Computed values

Calculations on CoNi$_2$ (Immm, #71) with r2SCAN meta-GGA yield an elongation of the crystal's equilibrium form of 1.02, a flatness of the equilibrium crystal shape of 1, a mean specific surface energy of the Wulff polyhedron of 2.395 J/m2, a formation energy of a 5 nm nanoparticle of 0.192 eV atom⁻¹ and an ECS sphericity of 0.93.
With r2SCAN+rVV10, we obtain for a (10-14)-oriented RbInO$_2$ surface (R-3m, #166) a surface energy σ of 0.64 J/m2.
With r2SCAN with independent particles and HSE06's gap, at long wavelengths, we obtain for monoclinic ZrO$_2$ (P2$_1$/c, #14) (gap: HSE06, wavelength: 589, thickness: 500) a n(0) (IPA) of 2.12 and an independent-particle birefringence Δn in the long-wavelength limit of 0.081. Measurements on ZrO2 (P21/c) find a refractive index of 2.19 (baddeleyite, at 589 nm, single value) and a size of the birefringence of 0.07 (baddeleyite, single crystal, at 589 nm).
With r2SCAN meta-GGA, we obtain for Cu$_2$MnGeTe$_4$ (I-42m, #121) a modulus of elasticity in shear of 22 GPa and a Young's modulus E of 57 GPa.
Calculations on K$_2$Zn$_3$Se$_4$ (Ibam, #72) with r2SCAN meta-GGA yield a ρ of 4.23 g/cc, a ΔE vs. competing phases of -3 meV atom⁻¹ and a cohesive energy per atom of 2.87 eV atom⁻¹.
With r2SCAN meta-GGA, we obtain for Er5Sc2Pd2Te2 (Imm2) a formation energy of -0.92 eV atom⁻¹.
With r2SCAN meta-GGA, we obtain for K$_2$WO$_4$ (I4/mmm, #139) a calculated VBM–CBM gap of 0.76 eV.
With r2SCAN+rVV10 with the RPA's correction, we obtain for a neutral missing Na atom in NaInCl$_4$ (C2/m, #12) a formation energy of a neutral Na vacancy including the random phase approximation correction of 5.80 eV.
With HSE06 hybrid DFT, we obtain for LaBiO4 (C2/c) a magnetization M of 0.00 μB per atom.
With r2SCAN+rVV10, we obtain for NaSr$_8$Mn$_{15}$Sb$_{16}$ (Cm, #8) an average volume per atom of 28.0 Å³ per atom.
Calculations on the (10-12) surface of Zr5Sn3 (P63/mcm) with r2SCAN meta-GGA yield a WF of 4.04 eV.
Calculations on Cu$_2$HgIn$_2$S$_5$ (Cm, #8) with r2SCANh yield an average volume per atom of 22.1 Å³ per atom.
With r2SCAN meta-GGA, we obtain for BaNiAl$_4$ (Cmcm, #63) an average volume per atom of 20.2 Å³ per atom.
Calculations on MgRuGa (I4mm, #107) with r2SCAN meta-GGA yield a compression modulus of 96 GPa.
With r2SCAN meta-GGA, we obtain for the (001) surface of Ba2AlSi (Amm2) (remark: on the second side of (001), N next to Ba, H to Ba and Si) a kinetic barrier to dissociation of surface-bound NH$_3$ with the r2SCAN meta-GGA of 0.69 eV, a r²SCAN barrier height E$_b$ for dissociative chemisorption of gaseous NH$_3$ of 0.15 eV and a r²SCAN transition state energy for dissociative chemisorption of NH$_3$ of 0.146 eV.
With r2SCAN meta-GGA, we obtain for Sr5Ta4O15 (P-3m1) an E$_f$(V_O) at the surface of 6.08 eV.
Calculations on the (11-1) surface of MgHfAu4 (C2/m) with r2SCAN meta-GGA yield a WF of 4.26 eV.
Calculations on Ba2YNbO6 (Fm-3m) with r2SCAN meta-GGA yield a compression modulus of 148 GPa.
Calculations on NbSiO$_4$ (Pmmn, #59) with r2SCAN meta-GGA yield a compression modulus of 132 GPa.
With HSE06 hybrid DFT, we obtain for RhHf$_7$Zr$_8$O$_{32}$ (P1, #1) a calculated VBM–CBM gap of 2.25 eV.
Calculations on interstitial Na in Al2BiP (I-42d) with the study of a defect (r2SCAN+rVV10, against HSE06's band edges) yield a ΔH$_f$ of the defect at E$_F$ = E$_{VBM}$ + E$_g$/2 in its most favorable growth limit of 1.27 eV and a midgap interstitial formation energy E$_{form}$ relative to the elemental phase of 0.49 eV.
Calculations on RuIr$_2$Si$_2$ (P-3m1, #164) with r2SCAN meta-GGA yield a compression modulus of 252 GPa.
Calculations on ZnIn3AsSe4 (P1) with r2SCAN+rVV10 yield an elongation of the crystal's equilibrium form of 1.11, a flatness of the equilibrium crystal shape of 1.04, a fractional area of the dominant set of symmetry-equivalent faces on the Wulff polyhedron of 15 % and an ECS sphericity of 0.94.
With HSE06+D3, we obtain for MgGa$_2$Se$_2$S$_2$ (R-3m, #166) a calculated direct band gap of 2.51 eV, a calculated energy gap including spin-orbit interaction of 2.46 eV, a ρ of 4.23 g/cc and a ΔE vs. competing phases of -9 meV atom⁻¹.
With r2SCANh, we obtain for BiCuOTe (P4/nmm, #129) a formation energy of -0.61 eV atom⁻¹.
With r2SCAN meta-GGA, we obtain for Sm$_2$Ta$_3$O$_8$S$_2$ (Pnnm, #58) a modulus of elasticity in shear of 75 GPa and a Young's modulus E of 194 GPa.
Calculations on Na$_2$NiO$_2$ (Cmc2$_1$, #36) with r2SCAN+U yield a calculated direct band gap of 2.67 eV.
Calculations on a (10-11)-oriented Pd$_5$Pt$_3$ surface (R-3m, #166) with r2SCAN meta-GGA yield a surface energy σ of 1.63 J/m2.
Calculations on Zr$_3$TaN$_2$ (Cmcm, #63) with r2SCAN meta-GGA yield a formation energy of -1.26 eV atom⁻¹.
Calculations on MgCd$_{15}$O$_{16}$ (Im-3m, #229) with HSE06 hybrid DFT yield a magnetization M of 0.00 μB per atom.
Calculations on Mn$_{12}$Ge$_4$N$_3$ (P4/m, #83) with r2SCAN meta-GGA (remark: the magnetic order is undecided) yield a magnetization M of 0.00 μB per atom.
With r2SCAN meta-GGA, we obtain for NbTc2Ge (Fm-3m) an average volume per atom of 14.9 Å³ per atom.